DFT results

## PbAc2I2 (R-3m)
r2SCAN+rVV10 results
net magnetization: 0.0 μB per atom